Computed values

| compound | symmetry | case | method | remark | result |
|---|---|---|---|---|---|
| Ca3S2Se | P-3m1 | - | PET-OMat-S (machine-learned potential) | - | elastic constant C44 41.14 GPa; Poisson's ratio (Hill average) 0.225; longitudinal speed of sound in a polycrystal 5.840 km/s; transverse speed of sound in a polycrystal 3.480 km/s; elastic Debye temperature 395.4 K |
| LiAcPH | P4/nmm | - | SevenNet-0 (machine-learned potential) | - | lowest optical phonon at the zone centre (negative if imaginary) 64.42 cm⁻¹ |
| VNi3 | I4/mmm | on the lattice of TaNi3 | r2SCAN | - | resistivity times mean free path, ρλ (in the basal plane) 13.32 10⁻¹⁶ Ω m²; resistivity times mean free path, ρλ (along c) 12.73 10⁻¹⁶ Ω m² |
| TiNbMoSi | P4mm | on the lattice of TiNbMoGa | PBEsol | - | density of states within about 0.2 eV of the Fermi level 0.736 states/eV per atom; mean Fermi velocity 3.202 10⁵ m/s; Drude plasma energy (mean over directions) 4.096 eV; Drude plasma energy (in the basal plane) 4.302 eV; Drude plasma energy (along c) 3.650 eV; resistivity times mean free path, ρλ (mean over directions) 11.09 10⁻¹⁶ Ω m² |
| Pt5Ag | P4/mmm | - | HSE06 | - | theoretical band gap 0.00 eV |
| Ba2SrNP | P4/mmm | - | PBEsol | - | lowest optical phonon at the zone centre (negative if imaginary) -121.6 cm⁻¹ |
| Cu2HgPbTe4 | I-42m | - | PBEsol | - | density of states within about 0.2 eV of the Fermi level 0.296 states/eV per atom; shear modulus (Hill average) 15.68 GPa; Young's modulus (Hill average) 42.46 GPa; elastic constant C11 61.09 GPa; elastic constant C12 42.22 GPa; elastic constant C13 41.90 GPa |
| WMo2Cr | P4/mmm | - | PET-OMAD-S (machine-learned potential) | - | shear modulus (Hill average) 95.44 GPa; Young's modulus (Hill average) 255.8 GPa; elastic constant C11 428.9 GPa; elastic constant C12 186.8 GPa; elastic constant C13 183.2 GPa; elastic constant C33 437.1 GPa |
| Mo6GaGe | Pm-3 | - | SCAN | - | theoretical band gap 0.00 eV |
| ScGa2AlN4 | P3m1 | - | DD-RSH-CAM | - | theoretical smallest direct gap 4.085 eV |
| CdTiBr6 | R-3 | - | BEEF-vdW | - | lowest optical phonon at the zone centre (negative if imaginary) 10.19 cm⁻¹ |
| ZnTiTa | P4/nmm | - | r2SCAN | - | phonon-limited resistivity at 300 K 30.9 μΩ cm |
| L12 Mn3Ge | Pm-3m | +2% biaxial strain in the (001) plane, other dimensions held | r2SCAN | - | mean distance to the nearest neighbour 2.702 Å; shortest distance from Ge to its first shell of neighbours 2.702 Å; longest distance from Ge to its first shell of neighbours 2.729 Å |
| Ba2ZnWS6 | Fm-3m | - | r2SCAN | - | volume 22.8 Å³/atom |
| TaMoSSe3 | P3m1 | - | r2SCAN+rVV10 | - | volume 20.8 Å³/atom |
| B19 NbPt | - | - | optB88-vdW | - | formation energy -0.66 eV/atom |
| AuAlS2 | C2 | - | LDA | doubtful: it includes the strain energy of another functional's geometry | formation energy -0.71 eV/atom |
| MgLi2SbS4 | I-42m | - | r2SCAN | - | density 2.620 g/cm³; mean distance to the nearest neighbour 2.448 Å; lattice constant a 5.631 Å; lattice constant c 11.52 Å; mean distance from the Li site to its 4 nearest neighbours 2.439 Å |
| Be2CuInS4 | I-42m | on the lattice of Be2CuGaS4 | r2SCAN | - | lowest optical phonon at the zone centre (negative if imaginary) 115.3 cm⁻¹; mean electronic relative permittivity 6.202; long-wavelength refractive index (mean over directions) 2.490; birefringence (extraordinary less ordinary index) 0.026 |
| Mg2CdHgZn2Te6 | P2 | - | r2SCAN-L | - | theoretical band gap 0.73 eV |
| NbTi3N4 | Pmmm | - | r2SCAN | - | formation energy -1.74 eV/atom |
| Ca2OsO6 | P-3 | - | r2SCAN+D3(BJ) | - | formation energy -2.08 eV/atom |
| AlB2-type vanadium diboride | - | - | PBEsol+DMFT | - | largest lasting moment of a d shell in the paramagnet 0.129 μB; largest instantaneous moment of a d shell 1.761 μB; mass enhancement of the quasiparticles 1.184 |
| PoGa2S4 | I4/m | - | r2SCAN | - | mean electron effective mass 0.39 m_e |